Relaxed structures from a DFT study of interstitial C at the Si core of the basal 90° Shockley partial in SiC (P63mc)

They can include metastable forms and reference structures, such as a clean host or a free molecule. Learned potentials proposed many of the starting structures, and made any amorphous part.

The defect in the dipole's cell (C449Si448, charge +2), relaxed in r2SCAN:
897
Lattice="19.5304 -20.1947 -1.4829 17.7455 20.1947 1.5496 0 0 12.3107" pbc="T T T"
C 7.01 -2.979 -0.083
Si 5.332 -2.254 -0.1
C 19.103 -17.97 -0.016
Si 20.904 -17.346 -0.023
C 20.985 -15.451 -0.003
C 15.693 -15.422 0.001
Si 17.469 -14.798 0.003
Si 22.779 -14.828 0
C 17.502 -12.906 0.019
C 22.816 -12.922 0.024
Si 15.741 -12.271 0.022
Si 21.044 -12.287 0.023
Si 26.39 -12.32 0.045
C 10.43 -10.414 0.026
C 15.738 -10.394 0.036
C 21.054 -10.391 0.039
C 26.4 -10.399 0.05
Si 13.965 -9.775 0.036
Si 19.274 -9.76 0.041
Si 24.62 -9.754 0.046
C 8.648 -7.951 0.004
Si 10.42 -7.354 0.038
C 31.816 -5.322 0.042
Si 6.934 -4.852 -0.032
Si 28.185 -4.591 0.047
C 33.74 -2.815 0.014
C 28.175 -2.604 0.029
Si 31.981 -2.157 0.013
C 13.942 -7.899 0.052
C 19.252 -7.863 0.057
C 24.617 -7.832 0.058
C 29.976 -7.831 0.056
Si 15.696 -7.257 0.059
Si 21.022 -7.234 0.06
Si 26.4 -7.19 0.059
C 10.412 -5.507 0.061
C 15.644 -5.374 0.08
C 20.97 -5.339 0.074
C 26.386 -5.257 0.068
Si 12.138 -4.817 0.082
Si 17.39 -4.728 0.081
Si 22.736 -4.698 0.077
C 12.083 -2.933 0.128
C 17.276 -2.836 0.099
C 22.627 -2.8 0.087
Si 15.477 -2.218 0.114
Si 20.789 -2.19 0.091
Si 26.237 -2.083 0.133
C 15.252 -0.334 0.139
C 20.581 -0.305 0.096
Si 18.764 0.324 0.102
Si 10.319 -2.407 0.155
Si 13.424 0.279 0.191
Si 24.036 0.371 0.166
C 25.815 -0.237 0.342
C 9.896 -0.574 0.451
C 8.308 -0.559 1.101
Si 7.889 -2.391 1.442
C 2.929 -0.319 1.424
C 29.628 -0.2 1.406
Si 4.759 0.292 1.372
C 4.938 2.183 1.435
Si 6.779 2.766 1.44
Si 18.249 -17.331 1.524
C 23.658 -15.472 1.535
C 18.33 -15.441 1.539
Si 14.84 -14.77 1.542
Si 20.114 -14.812 1.539
Si 7.767 -7.349 1.537
C 7.779 -5.495 1.521
C 4.436 -2.876 1.452
Si 2.713 -2.214 1.459
Si 29.212 -2.062 1.539
C 34.867 -0.291 1.537
Si 36.682 0.334 1.528
Si 31.418 0.391 1.486
C 31.594 2.277 1.53
Si 33.371 2.887 1.536
Si 28.174 3.04 1.541
C 6.821 4.675 1.495
Si 10.432 10.43 1.545
C 15.8 12.31 1.536
C 21.1 12.283 1.535
Si 17.586 12.931 1.532
Si 22.871 12.888 1.535
Si 12.246 12.967 1.536
C 17.644 14.824 1.514
C 22.908 14.763 1.513
Si 14.105 15.48 1.516
Si 19.436 15.452 1.506
C 19.552 17.349 1.478
Si 17.811 17.995 1.485
C 14.859 -12.891 1.558
C 20.153 -12.913 1.558
C 25.489 -12.947 1.577
Si 13.096 -12.266 1.559
Si 18.387 -12.281 1.561
Si 23.714 -12.299 1.568
C 13.089 -10.403 1.572
C 18.39 -10.393 1.576
C 23.726 -10.391 1.581
Si 11.315 -9.802 1.568
Si 16.615 -9.762 1.578
Si 21.942 -9.759 1.582
Si 27.293 -9.755 1.592
C 11.302 -7.944 1.577
C 16.589 -7.873 1.595
C 21.927 -7.854 1.596
C 27.297 -7.823 1.595
Si 13.054 -7.295 1.592
Si 18.351 -7.243 1.598
Si 23.703 -7.22 1.599
Si 29.081 -7.182 1.592
C 13.019 -5.423 1.617
C 18.295 -5.355 1.616
C 23.661 -5.318 1.611
C 29.093 -5.241 1.585
Si 9.542 -4.916 1.601
Si 14.751 -4.751 1.624
Si 20.051 -4.717 1.616
Si 25.438 -4.669 1.614
Si 30.927 -4.667 1.576
C 19.933 -2.822 1.629
C 25.338 -2.772 1.634
C 30.995 -2.763 1.555
Si 18.12 -2.202 1.637
Si 23.471 -2.171 1.636
Si 34.668 -2.186 1.55
C 17.915 -0.316 1.644
Si 21.385 0.339 1.646
C 10.51 2.085 1.647
C 15.937 2.202 1.638
C 21.244 2.229 1.623
C 26.434 2.398 1.611
Si 12.303 2.768 1.643
Si 17.696 2.839 1.623
Si 22.973 2.885 1.615
C 12.238 4.672 1.6
C 17.615 4.726 1.599
C 22.922 4.762 1.594
C 28.182 4.877 1.553
Si 8.628 5.284 1.561
Si 14.02 5.331 1.597
Si 19.377 5.367 1.592
Si 24.66 5.439 1.581
Si 29.955 5.462 1.553
C 8.637 7.218 1.554
C 13.994 7.239 1.575
C 19.341 7.258 1.574
C 24.645 7.302 1.573
C 29.957 7.324 1.568
Si 12.205 7.861 1.568
Si 17.558 7.88 1.572
Si 22.868 7.898 1.571
Si 28.183 7.928 1.568
C 12.209 9.776 1.552
C 17.552 9.771 1.555
C 22.857 9.766 1.559
Si 15.777 10.406 1.552
Si 21.089 10.398 1.553
Si 26.398 10.383 1.564
C 9.557 -3.087 1.665
C 14.652 -2.859 1.653
Si 12.866 -2.259 1.676
C 23.179 -0.29 1.663
Si 16.099 0.31 1.667
C 12.577 -0.377 1.758
Si 26.61 0.556 1.842
Si 10.703 0.185 1.89
Si 7.492 0.206 2.749
C 5.619 -0.361 2.881
Si 28.789 0.569 2.855
Si 6.935 -4.852 3.046
C 7.011 -2.98 2.994
Si 5.333 -2.254 2.978
Si 2.073 0.321 2.972
C 7.686 2.104 2.969
C 2.24 2.212 2.993
Si 4.057 2.825 2.983
Si 5.932 5.33 3.036
C 20.289 14.807 3.049
Si 22.071 15.422 3.044
C 16.891 17.364 3.03
C 19.101 -17.97 3.06
Si 20.903 -17.346 3.054
C 20.984 -15.451 3.075
C 15.691 -15.421 3.079
Si 17.469 -14.798 3.08
Si 22.778 -14.829 3.078
C 17.502 -12.906 3.097
C 22.816 -12.922 3.102
Si 15.742 -12.27 3.099
Si 21.043 -12.288 3.101
Si 26.39 -12.32 3.123
C 10.43 -10.414 3.104
C 15.738 -10.393 3.113
C 21.052 -10.392 3.117
C 26.4 -10.399 3.128
Si 13.965 -9.774 3.114
Si 19.273 -9.761 3.119
Si 24.619 -9.755 3.124
C 8.648 -7.951 3.083
C 13.942 -7.898 3.129
C 19.249 -7.864 3.135
C 24.614 -7.836 3.135
C 29.973 -7.826 3.133
Si 10.42 -7.354 3.116
Si 15.697 -7.257 3.137
Si 21.019 -7.236 3.137
Si 26.398 -7.193 3.136
C 10.412 -5.507 3.139
C 26.38 -5.27 3.144
C 31.808 -5.313 3.12
Si 28.173 -4.593 3.118
C 33.721 -2.805 3.093
C 28.149 -2.608 3.096
Si 31.951 -2.151 3.089
C 32.181 -0.257 3.06
Si 34.018 0.355 3.071
C 34.203 2.241 3.075
C 29.015 2.401 3.058
Si 9.545 2.691 3.138
Si 25.562 2.987 3.122
Si 30.778 2.956 3.065
C 9.529 4.625 3.117
C 14.937 4.71 3.142
C 20.274 4.739 3.135
C 25.548 4.834 3.126
C 30.815 4.821 3.088
Si 11.321 5.294 3.13
Si 16.708 5.354 3.135
Si 22.023 5.389 3.127
Si 27.305 5.474 3.098
C 11.312 7.219 3.109
C 16.673 7.252 3.114
C 21.996 7.269 3.113
C 27.297 7.327 3.107
Si 9.532 7.86 3.094
Si 14.885 7.872 3.111
Si 20.218 7.886 3.111
Si 25.521 7.92 3.108
C 9.538 9.786 3.084
C 14.883 9.772 3.094
C 20.208 9.768 3.095
C 25.512 9.774 3.103
Si 13.106 10.414 3.089
Si 18.438 10.404 3.091
Si 23.738 10.389 3.095
C 13.127 12.329 3.077
C 18.458 12.299 3.073
C 23.739 12.259 3.079
Si 14.922 12.943 3.073
Si 20.235 12.919 3.07
C 14.975 14.841 3.059
Si 16.78 15.465 3.05
C 15.645 -5.374 3.158
C 20.965 -5.342 3.153
Si 12.138 -4.817 3.16
Si 17.391 -4.727 3.159
Si 22.73 -4.705 3.154
C 12.084 -2.933 3.206
C 17.279 -2.834 3.178
C 22.609 -2.808 3.17
Si 10.319 -2.407 3.232
Si 15.479 -2.218 3.193
Si 20.777 -2.19 3.171
Si 26.205 -2.124 3.167
C 15.255 -0.333 3.219
C 20.545 -0.306 3.178
C 25.762 -0.261 3.244
Si 18.747 0.323 3.183
Si 23.959 0.372 3.202
C 13.245 2.171 3.194
C 18.599 2.215 3.166
C 23.862 2.262 3.16
Si 15.017 2.818 3.175
Si 20.343 2.856 3.156
Si 13.425 0.279 3.269
C 9.896 -0.574 3.529
C 8.309 -0.559 4.179
Si 4.759 0.292 4.449
C 4.436 -2.876 4.529
Si 7.889 -2.391 4.52
Si 2.713 -2.214 4.536
C 2.929 -0.319 4.5
C 29.404 -0.16 4.526
C 4.938 2.183 4.512
Si 6.779 2.766 4.518
C 18.002 19.891 4.544
Si 18.248 -17.331 4.601
C 23.658 -15.472 4.613
C 18.329 -15.44 4.617
Si 14.847 -14.762 4.622
Si 20.114 -14.812 4.617
C 14.863 -12.886 4.636
C 20.153 -12.913 4.637
Si 13.097 -12.265 4.637
Si 18.386 -12.281 4.639
Si 23.714 -12.299 4.646
C 13.09 -10.403 4.649
Si 11.315 -9.803 4.646
Si 7.767 -7.349 4.615
C 7.779 -5.495 4.599
C 30.963 -2.737 4.633
Si 34.665 -2.184 4.623
Si 29.155 -2.057 4.622
C 34.864 -0.29 4.602
Si 36.68 0.335 4.6
Si 31.352 0.42 4.577
C 31.581 2.289 4.607
Si 33.368 2.889 4.613
Si 28.203 3.018 4.615
C 6.821 4.675 4.573
C 28.18 4.859 4.631
Si 8.628 5.284 4.638
Si 29.957 5.458 4.632
C 8.637 7.217 4.632
C 24.644 7.305 4.649
C 29.955 7.321 4.645
Si 12.205 7.861 4.646
Si 22.867 7.9 4.649
Si 28.183 7.928 4.646
C 12.207 9.777 4.629
C 17.552 9.771 4.633
C 22.857 9.767 4.637
Si 10.431 10.433 4.622
Si 15.777 10.407 4.63
Si 21.088 10.399 4.631
Si 26.398 10.383 4.642
C 15.801 12.31 4.613
C 21.1 12.283 4.613
Si 17.586 12.931 4.609
Si 22.872 12.888 4.613
Si 12.243 12.972 4.613
C 17.644 14.825 4.591
C 22.908 14.763 4.591
Si 14.097 15.486 4.593
Si 19.436 15.452 4.584
C 19.552 17.349 4.555
Si 17.81 17.995 4.562
C 25.489 -12.947 4.655
C 18.39 -10.393 4.655
C 23.726 -10.391 4.66
Si 16.615 -9.762 4.657
Si 21.942 -9.759 4.659
Si 27.292 -9.755 4.67
C 11.303 -7.944 4.655
C 16.589 -7.874 4.673
C 21.926 -7.854 4.674
C 27.295 -7.822 4.675
Si 13.054 -7.295 4.67
Si 18.351 -7.243 4.677
Si 23.702 -7.221 4.676
Si 29.079 -7.18 4.669
C 13.019 -5.423 4.695
C 18.295 -5.354 4.695
C 23.659 -5.32 4.69
C 29.085 -5.235 4.662
Si 9.542 -4.916 4.679
Si 14.751 -4.751 4.702
Si 20.051 -4.716 4.696
Si 25.435 -4.674 4.684
Si 30.915 -4.655 4.652
C 9.557 -3.087 4.743
C 14.652 -2.858 4.731
C 19.935 -2.821 4.714
C 25.332 -2.777 4.7
Si 18.12 -2.201 4.719
Si 23.461 -2.169 4.708
C 17.916 -0.316 4.732
C 23.147 -0.286 4.725
Si 16.1 0.31 4.75
Si 21.367 0.338 4.715
Si 26.354 0.545 4.718
C 10.51 2.085 4.724
C 15.937 2.202 4.719
C 21.239 2.23 4.697
C 26.449 2.356 4.667
Si 12.303 2.768 4.721
Si 17.695 2.839 4.704
Si 22.966 2.89 4.687
C 12.238 4.672 4.678
C 17.615 4.726 4.679
C 22.919 4.765 4.668
Si 14.02 5.331 4.675
Si 19.376 5.368 4.672
Si 24.655 5.446 4.654
C 13.993 7.239 4.653
C 19.341 7.258 4.653
Si 17.558 7.88 4.651
Si 12.866 -2.259 4.754
C 12.577 -0.377 4.836
Si 10.704 0.185 4.968
Si 7.492 0.206 5.827
C 5.619 -0.36 5.958
Si 2.073 0.321 6.048
C 7.685 2.104 6.047
C 19.103 -17.969 6.136
Si 20.904 -17.345 6.13
Si 6.935 -4.852 6.123
C 7.011 -2.98 6.072
Si 5.333 -2.254 6.055
C 32.191 -0.255 6.11
Si 34.023 0.356 6.131
C 2.24 2.212 6.069
Si 4.057 2.825 6.06
Si 5.932 5.33 6.113
Si 14.922 12.944 6.148
Si 20.235 12.919 6.148
C 14.974 14.844 6.133
C 20.289 14.807 6.127
Si 22.071 15.422 6.121
Si 16.779 15.465 6.126
C 16.888 17.365 6.105
C 20.985 -15.451 6.152
C 15.693 -15.421 6.159
Si 17.47 -14.797 6.16
Si 22.779 -14.828 6.156
C 17.502 -12.906 6.176
C 22.816 -12.922 6.18
Si 15.741 -12.271 6.178
Si 21.044 -12.287 6.179
Si 26.39 -12.32 6.201
C 10.43 -10.415 6.181
C 15.738 -10.394 6.193
C 21.053 -10.391 6.196
C 26.4 -10.399 6.206
Si 13.965 -9.775 6.192
Si 19.274 -9.76 6.197
Si 24.62 -9.754 6.202
C 8.648 -7.952 6.16
C 13.942 -7.899 6.207
C 19.251 -7.863 6.213
C 24.616 -7.832 6.213
C 29.974 -7.828 6.207
Si 10.42 -7.354 6.193
Si 15.696 -7.257 6.215
Si 21.022 -7.234 6.215
Si 26.398 -7.19 6.215
C 10.412 -5.507 6.216
C 15.645 -5.374 6.236
C 20.97 -5.338 6.232
C 26.38 -5.257 6.224
C 31.809 -5.313 6.188
Si 12.138 -4.817 6.238
Si 17.391 -4.728 6.238
Si 22.736 -4.699 6.234
Si 28.176 -4.591 6.202
C 33.723 -2.806 6.165
C 28.153 -2.596 6.19
Si 26.207 -2.119 6.219
Si 31.956 -2.15 6.158
C 25.686 -0.281 6.174
Si 28.872 0.611 6.158
C 18.604 2.215 6.247
C 34.2 2.242 6.151
C 23.864 2.264 6.222
C 29.053 2.442 6.153
Si 9.545 2.691 6.216
Si 20.35 2.855 6.237
Si 25.555 3.002 6.2
Si 30.803 2.977 6.156
C 9.529 4.625 6.195
C 14.936 4.71 6.22
C 20.278 4.737 6.215
C 25.549 4.839 6.185
C 30.826 4.836 6.17
Si 11.321 5.294 6.208
Si 16.708 5.354 6.214
Si 22.028 5.386 6.208
Si 27.31 5.473 6.176
C 11.312 7.219 6.186
C 16.673 7.252 6.193
C 21.999 7.267 6.192
C 27.299 7.325 6.183
Si 9.532 7.861 6.171
Si 14.885 7.872 6.189
Si 20.219 7.885 6.19
Si 25.522 7.915 6.187
C 9.538 9.786 6.161
C 14.883 9.772 6.171
C 20.209 9.767 6.173
C 25.513 9.771 6.182
Si 13.106 10.414 6.166
Si 18.439 10.404 6.169
Si 23.738 10.387 6.174
C 13.127 12.329 6.152
C 18.458 12.299 6.151
C 23.74 12.258 6.157
C 12.083 -2.933 6.284
C 17.277 -2.835 6.258
C 22.626 -2.799 6.258
Si 10.319 -2.407 6.31
Si 15.478 -2.218 6.272
Si 20.786 -2.188 6.255
C 15.254 -0.334 6.299
C 20.572 -0.303 6.272
Si 13.424 0.279 6.348
Si 18.759 0.324 6.27
Si 23.946 0.374 6.255
C 13.245 2.171 6.272
Si 15.017 2.818 6.253
C 9.896 -0.574 6.606
Si 26.813 0.649 7.202
C 8.308 -0.559 7.257
Si 4.759 0.292 7.526
C 4.436 -2.876 7.606
Si 7.889 -2.391 7.598
Si 2.713 -2.214 7.613
C 2.929 -0.319 7.577
C 4.938 2.183 7.59
Si 6.779 2.766 7.595
C 19.552 17.349 7.632
Si 17.81 17.995 7.637
C 18.002 19.891 7.616
Si 18.254 -17.33 7.68
C 23.658 -15.472 7.69
C 18.332 -15.44 7.695
Si 14.839 -14.775 7.701
Si 20.116 -14.811 7.695
C 14.858 -12.895 7.714
C 20.153 -12.912 7.715
C 25.489 -12.947 7.732
Si 13.096 -12.264 7.716
Si 18.387 -12.281 7.717
Si 23.714 -12.298 7.723
C 13.09 -10.403 7.728
C 18.39 -10.392 7.733
C 23.727 -10.39 7.737
Si 11.315 -9.802 7.723
Si 16.616 -9.762 7.734
Si 21.944 -9.756 7.737
Si 27.293 -9.755 7.747
C 11.303 -7.944 7.732
Si 7.767 -7.349 7.693
Si 13.054 -7.295 7.748
Si 29.084 -7.186 7.744
C 7.779 -5.495 7.677
C 29.099 -5.246 7.735
Si 30.933 -4.67 7.729
C 31.003 -2.764 7.71
Si 34.668 -2.186 7.698
Si 29.229 -2.067 7.699
C 34.869 -0.29 7.67
C 29.651 -0.192 7.654
Si 36.683 0.334 7.672
Si 31.44 0.395 7.675
C 31.594 2.281 7.694
C 26.464 2.395 7.694
Si 33.373 2.889 7.698
Si 28.202 3.05 7.699
C 6.821 4.675 7.65
C 22.929 4.756 7.749
C 28.19 4.88 7.716
Si 8.628 5.284 7.716
Si 24.67 5.426 7.742
Si 29.962 5.465 7.713
C 8.637 7.218 7.71
C 13.993 7.239 7.73
C 19.341 7.257 7.731
C 24.649 7.292 7.729
C 29.959 7.326 7.725
Si 12.205 7.861 7.723
Si 17.558 7.88 7.728
Si 22.871 7.894 7.728
Si 28.184 7.927 7.725
C 12.208 9.777 7.706
C 17.552 9.771 7.711
C 22.859 9.763 7.714
Si 10.432 10.431 7.698
Si 15.777 10.407 7.706
Si 21.09 10.397 7.709
Si 26.399 10.383 7.72
C 15.8 12.31 7.689
C 21.101 12.282 7.69
Si 17.586 12.931 7.686
Si 22.872 12.888 7.691
Si 12.244 12.971 7.686
C 17.644 14.825 7.667
C 22.908 14.763 7.668
Si 14.099 15.486 7.668
Si 19.436 15.452 7.661
C 16.589 -7.873 7.751
C 21.931 -7.848 7.752
C 27.298 -7.821 7.751
Si 18.352 -7.243 7.754
Si 23.709 -7.213 7.754
C 13.019 -5.423 7.773
C 18.296 -5.354 7.773
C 23.673 -5.303 7.769
Si 9.542 -4.916 7.757
Si 14.751 -4.751 7.779
Si 20.052 -4.716 7.774
Si 25.451 -4.654 7.77
C 9.557 -3.087 7.821
C 14.651 -2.859 7.809
C 19.936 -2.821 7.792
C 25.377 -2.715 7.802
Si 12.865 -2.26 7.832
Si 18.121 -2.202 7.797
Si 23.489 -2.159 7.799
C 17.919 -0.317 7.811
C 23.244 -0.28 7.833
Si 16.101 0.309 7.828
Si 21.412 0.341 7.812
C 10.51 2.085 7.802
C 15.939 2.202 7.797
C 21.256 2.228 7.779
Si 12.303 2.768 7.798
Si 17.698 2.839 7.783
Si 22.987 2.88 7.769
C 12.238 4.672 7.756
C 17.616 4.726 7.756
Si 14.02 5.331 7.753
Si 19.377 5.367 7.75
C 12.576 -0.377 7.914
Si 10.703 0.185 8.046
C 27.111 0.032 8.877
Si 7.491 0.206 8.905
C 5.617 -0.36 9.036
C 7.01 -2.979 9.15
Si 5.332 -2.254 9.133
Si 2.073 0.321 9.125
C 7.685 2.104 9.124
C 2.241 2.212 9.147
Si 4.058 2.825 9.137
C 19.107 -17.97 9.216
Si 20.906 -17.345 9.209
C 20.986 -15.451 9.23
C 15.693 -15.423 9.236
Si 17.47 -14.798 9.236
Si 22.779 -14.828 9.233
C 8.648 -7.952 9.238
Si 6.934 -4.852 9.201
C 33.74 -2.815 9.245
Si 31.982 -2.156 9.242
C 32.26 -0.265 9.205
Si 34.055 0.35 9.219
Si 28.915 0.501 9.197
C 34.213 2.24 9.231
C 28.993 2.366 9.238
Si 30.775 2.941 9.238
C 30.81 4.81 9.249
Si 5.932 5.33 9.191
Si 9.532 7.861 9.249
C 9.538 9.787 9.238
C 14.883 9.772 9.248
Si 13.106 10.414 9.242
Si 18.439 10.403 9.246
C 13.127 12.329 9.228
C 18.458 12.299 9.228
C 23.74 12.258 9.234
Si 14.922 12.943 9.225
Si 20.235 12.918 9.225
C 14.975 14.842 9.208
C 20.289 14.807 9.204
Si 22.07 15.422 9.199
Si 16.78 15.465 9.203
C 16.891 17.364 9.181
C 17.502 -12.906 9.252
C 22.816 -12.922 9.257
Si 15.74 -12.273 9.255
Si 21.045 -12.286 9.257
Si 26.39 -12.319 9.278
C 10.43 -10.414 9.259
C 15.738 -10.395 9.269
C 21.054 -10.389 9.273
C 26.4 -10.398 9.283
Si 13.965 -9.775 9.27
Si 19.274 -9.759 9.274
Si 24.621 -9.753 9.279
C 13.942 -7.898 9.285
C 19.253 -7.862 9.29
C 24.619 -7.829 9.291
C 29.975 -7.829 9.287
Si 10.42 -7.355 9.271
Si 15.696 -7.257 9.292
Si 21.024 -7.232 9.293
Si 26.402 -7.19 9.293
C 10.412 -5.507 9.294
C 15.645 -5.374 9.314
C 20.973 -5.337 9.309
C 26.394 -5.253 9.302
C 31.816 -5.321 9.27
Si 12.138 -4.817 9.315
Si 17.39 -4.728 9.315
Si 22.738 -4.694 9.312
Si 28.208 -4.617 9.28
C 17.276 -2.836 9.334
C 22.63 -2.797 9.331
C 28.222 -2.644 9.269
Si 15.478 -2.219 9.349
Si 20.79 -2.191 9.33
Si 26.336 -2.191 9.331
C 20.586 -0.306 9.345
Si 18.767 0.324 9.344
C 13.245 2.171 9.349
C 18.61 2.215 9.323
C 23.893 2.253 9.306
Si 9.544 2.691 9.293
Si 15.017 2.818 9.331
Si 20.357 2.854 9.315
Si 25.603 2.929 9.293
C 9.528 4.625 9.273
C 14.936 4.71 9.297
C 20.28 4.736 9.291
C 25.567 4.797 9.271
Si 11.32 5.295 9.285
Si 16.708 5.354 9.291
Si 22.031 5.382 9.285
Si 27.309 5.472 9.259
C 11.312 7.219 9.264
C 16.673 7.252 9.27
C 21.999 7.263 9.268
C 27.298 7.326 9.262
Si 14.885 7.872 9.266
Si 20.22 7.884 9.266
Si 25.523 7.916 9.264
C 20.21 9.766 9.25
C 25.513 9.771 9.259
Si 23.739 10.387 9.251
C 12.082 -2.933 9.361
Si 10.318 -2.407 9.388
C 15.253 -0.334 9.375
Si 13.424 0.279 9.425
Si 24.088 0.381 9.364
C 9.895 -0.574 9.684
C 25.998 -0.151 9.68
C 8.308 -0.559 10.335
Si 4.758 0.292 10.604
C 4.435 -2.876 10.684
Si 7.889 -2.391 10.675
Si 2.712 -2.214 10.691
C 2.927 -0.319 10.656
C 29.681 -0.215 10.696
Si 31.46 0.385 10.742
C 4.938 2.183 10.668
Si 6.779 2.766 10.673
C 6.821 4.675 10.728
C 17.644 14.824 10.745
C 22.908 14.763 10.746
Si 14.106 15.48 10.747
Si 19.436 15.451 10.738
C 19.552 17.349 10.709
Si 17.811 17.995 10.715
C 18.002 19.891 10.693
Si 18.253 -17.33 10.757
C 23.658 -15.472 10.768
C 18.331 -15.44 10.772
Si 14.842 -14.77 10.777
Si 20.115 -14.811 10.772
C 14.86 -12.891 10.791
C 20.153 -12.912 10.791
C 25.489 -12.947 10.81
Si 13.096 -12.265 10.792
Si 18.386 -12.281 10.794
Si 23.714 -12.298 10.801
C 13.09 -10.403 10.804
C 18.39 -10.393 10.809
C 23.727 -10.39 10.814
Si 11.315 -9.803 10.801
Si 16.615 -9.763 10.811
Si 21.944 -9.756 10.815
Si 27.293 -9.755 10.825
C 11.302 -7.944 10.81
C 16.589 -7.874 10.828
C 21.932 -7.847 10.829
C 27.299 -7.822 10.829
Si 7.767 -7.349 10.77
Si 13.054 -7.295 10.825
Si 18.352 -7.243 10.832
Si 23.71 -7.214 10.832
Si 29.086 -7.187 10.828
C 7.779 -5.495 10.754
C 18.296 -5.355 10.849
C 23.675 -5.302 10.845
C 29.103 -5.249 10.824
Si 9.541 -4.916 10.834
Si 25.456 -4.657 10.848
Si 30.938 -4.674 10.811
C 31.015 -2.771 10.793
Si 34.676 -2.188 10.78
Si 29.243 -2.077 10.796
C 34.887 -0.293 10.76
Si 36.691 0.334 10.756
C 31.595 2.274 10.769
Si 33.374 2.887 10.771
Si 28.176 3.028 10.795
C 12.237 4.672 10.833
C 17.616 4.726 10.833
C 22.931 4.753 10.823
C 28.184 4.868 10.79
Si 8.628 5.284 10.793
Si 14.02 5.331 10.83
Si 19.378 5.367 10.826
Si 24.672 5.423 10.809
Si 29.955 5.458 10.791
C 8.637 7.218 10.787
C 13.993 7.239 10.808
C 19.342 7.257 10.808
C 24.649 7.291 10.801
C 29.957 7.322 10.801
Si 12.205 7.861 10.801
Si 17.559 7.88 10.806
Si 22.872 7.893 10.803
Si 28.184 7.928 10.802
C 12.208 9.777 10.784
C 17.552 9.771 10.788
C 22.859 9.763 10.792
Si 10.432 10.431 10.777
Si 15.777 10.406 10.784
Si 21.09 10.397 10.786
Si 26.398 10.383 10.797
C 15.8 12.31 10.767
C 21.1 12.282 10.768
Si 17.586 12.931 10.763
Si 22.872 12.888 10.768
Si 12.246 12.967 10.766
C 13.019 -5.423 10.85
Si 14.751 -4.751 10.857
Si 20.052 -4.716 10.851
C 9.556 -3.087 10.898
C 14.65 -2.859 10.886
C 19.935 -2.822 10.865
C 25.381 -2.716 10.87
Si 12.865 -2.26 10.909
Si 18.121 -2.203 10.872
Si 23.493 -2.156 10.866
C 17.92 -0.318 10.882
C 23.27 -0.276 10.894
Si 16.101 0.309 10.902
Si 21.432 0.341 10.876
C 10.51 2.085 10.88
C 15.939 2.202 10.872
C 21.261 2.227 10.852
C 26.445 2.372 10.871
Si 12.302 2.769 10.876
Si 17.699 2.839 10.858
Si 22.995 2.875 10.852
C 12.575 -0.377 10.991
Si 10.702 0.185 11.123
Si 26.664 0.562 11.283
Si 7.491 0.206 11.982
C 5.618 -0.36 12.114
Si 2.073 0.321 12.206
Si 28.875 0.557 12.159
C 7.685 2.104 12.202
C 2.241 2.212 12.226
Si 4.058 2.825 12.216
C 32.256 -0.268 12.284
Si 34.051 0.35 12.298
C 34.211 2.24 12.308
C 29.026 2.403 12.312
Si 30.785 2.956 12.311
C 30.819 4.822 12.324
Si 5.932 5.33 12.269
Si 27.304 5.476 12.332
C 11.312 7.219 12.342
C 16.673 7.252 12.347
C 22 7.265 12.344
C 27.298 7.329 12.338
Si 9.532 7.86 12.327
Si 14.885 7.872 12.344
Si 20.22 7.885 12.343
Si 25.522 7.914 12.34
C 9.539 9.786 12.316
C 14.884 9.772 12.326
C 20.209 9.766 12.328
C 25.512 9.771 12.336
Si 13.107 10.413 12.321
Si 18.439 10.404 12.324
Si 23.738 10.387 12.328
C 13.128 12.327 12.308
C 18.458 12.299 12.306
C 23.74 12.258 12.312
Si 14.923 12.941 12.304
Si 20.235 12.918 12.303
C 14.977 14.839 12.289
C 20.288 14.807 12.282
Si 22.07 15.422 12.276
Si 16.782 15.463 12.282
C 16.896 17.361 12.261
C 13.245 2.171 12.426
C 18.608 2.215 12.397
C 23.869 2.259 12.401
Si 9.544 2.691 12.371
Si 15.017 2.818 12.407
Si 20.355 2.853 12.388
Si 25.562 2.986 12.389
C 9.529 4.625 12.35
C 14.936 4.71 12.374
C 20.279 4.736 12.367
C 25.549 4.835 12.358
Si 11.321 5.295 12.363
Si 16.708 5.354 12.367
Si 22.031 5.383 12.359
C 18.002 19.891 13.779
